Calculated properties

ordered K0.5Li0.5LaBr4 in P2/m by r2SCAN+rVV10 → hole mass (at 5° from [101]) 1.8 m_e, hole mass (at 8° from [10−1]) 6.2 m_e, hole mass (along b) 17 m_e
SnHgK2 in Cmcm by r2SCAN → hole mass (along a) 0.40 m_e, hole mass (along c) 0.61 m_e, hole mass (along b) 2.2 m_e
SrAs2O4 in C2/m by r2SCAN+rVV10 → hole mass (along b) 0.51 m_e, hole mass (at 19° from [101]) 19 m_e, hole mass (at 31° from [10−1]) 24 m_e
TiCeBa3S6 in R-3c by r2SCAN+rVV10 → hole mass (along c) 2.5 m_e
NpK2S4 in I4/mmm by r2SCAN+rVV10 → hole mass (in the ab plane) 1.0 m_e, hole mass (along c) 0.84 m_e
GeVTe6 in C2/m by r2SCAN+rVV10 → hole mass (along c) 0.12 m_e, hole mass (along b) 0.25 m_e, hole mass (normal to the bc plane) 4.9 m_e
Cr2PbKF9 in Pnma by r2SCAN+U → hole mass (along b) 4.8 m_e, hole mass (along a) 40 m_e
Rb3BrClF in P21/m by r2SCAN+rVV10 → hole mass (along b) 3.1 m_e, hole mass (at 13° from [101]) 28 m_e, hole mass (at 8° from [10−1]) 46 m_e
AlAg7F12 in P-1 by r2SCAN → hole mass (at 21° from [110]) 16 m_e, hole mass (at 12° from [1−1−1]) 19 m_e, hole mass (at 8° from [1−11]) 30 m_e
C2H6AuO2PS2 in P-1 by r2SCAN+rVV10 → hole mass (along c) 0.26 m_e
C12H16Cl4N2O6Pd in P-1 by r2SCAN+rVV10 → hole mass (at 2° from a) 49 m_e
HgPbTl2O2 in P21/m by r2SCAN+rVV10 → hole mass (at 7° from the normal to the ab plane) 0.55 m_e, hole mass (at 7° from a) 1.1 m_e, hole mass (along b) 3.7 m_e
Bi2LaLi3S6 in C2/m by r2SCAN → hole mass (at 12° from a) 0.31 m_e, hole mass (at 12° from the normal to the ab plane) 0.98 m_e, hole mass (along b) 1.3 m_e
CdPbLi2F8 in Cmmm by r2SCAN → hole mass (along b) 0.82 m_e, hole mass (along c) 40 m_e
CrPbRbCl6 in P312 by r2SCAN+U+rVV10 → hole mass (in the ab plane) 34 m_e, hole mass (along c) 41 m_e
PuCsBr2Cl6 in P-1 by r2SCAN+rVV10 → hole mass (at 18° from [1−11]) 2.7 m_e, hole mass (at 29° from [1−1−1]) 7.3 m_e, hole mass (at 15° from [110]) 20 m_e